[HSE] SnSi7C8 in P3m1: calculated widest gap near the Fermi level = 1.724 eV, calculated gap between filled and empty levels = 1.724 eV